Simulation summary

## pyrite-type RhSe2(110) slab (#205), terminated by half a layer of Se, with RhSe and Se beneath
r2SCAN results
isotropic surface stress f (tensile positive): 1.5 N/m

## Ca3InN3(010) slab (#63), In-terminated, with Ca2N3 beneath
r2SCAN results
isotropic surface stress f (tensile positive): 0.6 N/m

## La2CuS4 (P21/c), (11-1) surface, ending in S over Cu (out of CuS), S (out of CuS), S, La, S, La and S
r2SCAN results
isotropic surface stress f (tensile positive): 0.9 N/m

## Al2Pt2Sr(103) slab (#139), Al-terminated, with Pt beneath
r2SCAN results
isotropic surface stress f (tensile positive): 0.7 N/m

## SiTiY(101) slab (#129), Si-terminated, with Ti beneath
r2SCAN results
isotropic surface stress f (tensile positive): 0.5 N/m

## Ca2Sb (I4/mmm), (001) surface, ending in Ca over Sb
r2SCAN+rVV10 results
isotropic surface stress f (tensile positive): 0.9 N/m

## AuBi2La(101) slab (#129), Bi-terminated, with AuBi beneath
r2SCAN+rVV10 results
isotropic surface stress f (tensile positive): 0.3 N/m

## Pd2In (Pnma), (100) surface, ending in Pd over Pd and In
r2SCAN results
isotropic surface stress f (tensile positive): 0.5 N/m

## Nb10Si7(10-10) slab (#162), terminated by 2 Si, with 2 Nb beneath
r2SCAN results
isotropic surface stress f (tensile positive): 4.0 N/m

## rock salt NZr(110) slab (#225), terminated by half a layer of NZr, with NZr beneath
r2SCAN results
isotropic surface stress f (tensile positive): 2.2 N/m

## N3OTi4(110) slab (#221), terminated by half a layer of Ti2N2, with Ti2ON beneath
r2SCAN results
isotropic surface stress f (tensile positive): 2.6 N/m

## IrLa4SSe2(100) slab (#10), terminated by half a layer of SeS, with La beneath
r2SCAN+rVV10 results
isotropic surface stress f (tensile positive): -0.6 N/m

## Ag2InPtSc4(01-12) slab (#166), Ag-terminated, with Sc beneath
r2SCAN results
isotropic surface stress f (tensile positive): 2.0 N/m

## CoO8Se2Sr(10-14) slab (#148), O-terminated, with O and O beneath
r2SCAN+U results
isotropic surface stress f (tensile positive): 0.7 N/m

## TlTmSe2 (R-3m), (10-17) surface, ending in half a plane of Tl over Se
r2SCAN+rVV10 results
remark: 4f levels left out
isotropic surface stress f (tensile positive): 0.2 N/m

## IrO6Sc2(110) slab (#136), O-terminated, with 2 O beneath
r2SCAN results
isotropic surface stress f (tensile positive): 0.8 N/m